PtPd2Ni5Ge8 (Pm, #6), ruthenium at the palladium position (Ru_Pd) (next to 6 Ge, 2 Ni and 2 Pt), 1 in every 4 substituted by vdW-DF3-opt2 (remark: doubtful: it includes the strain energy of another functional's geometry) → ΔE_sub 0.39 eV
ZrPtSe2Te2 (P-3m1, #164), neutral hydrogen interstitial defect (H_i), 24-atom host supercell, chemical potentials taken from the elemental phases by rVV10 → defect formation enthalpy ΔH_f 0.72 eV
ZrPdSi (Pnma, #62), vanadium at the zirconium position, 1 in every 8 substituted by r²SCAN+D3(BJ) → net spin magnetization integrated over the cell 0.942 Bohr magnetons, maximum site-projected spin moment 1.576 Bohr magnetons
In6Al2P7Sb (R3m, #160), tin at the indium position (Sn_In) (site 2 of 6), 1 in every 18 substituted by r²SCAN+rVV10 (remark: doubtful: it includes the strain energy of another functional's geometry) → ΔE_sub 1.57 eV
CoNi2Se4 (C2/m) by r2SCAN meta-GGA → electronic DOS in a window of about ±0.2 eV centered on the Fermi energy 0.577 states/eV per atom
Mo2C (P-31m, #162), silicon at the carbon position (Si_C) (site 1 of 2), 1 in every 9 substituted by HSE06 hybrid DFT → electronic DOS in a window of about ±0.4 eV centered on the Fermi energy 0.444 states/eV per atom
Ir2Pt (I4/mmm, #139), (100) slab, 9.6 Å thick layer by optB86b-vdW → electronic DOS in a window of about ±0.2 eV centered on the Fermi energy 1.454 states/eV per atom
χ-Fe5C2, (001) slab, 4.9 Å thick layer by r2SCAN meta-GGA → electronic DOS in a window of about ±0.2 eV centered on the Fermi energy 0.486 states/eV per atom, spin polarization around the Fermi energy -34.19 %, maximum site-projected spin moment 2.869 Bohr magnetons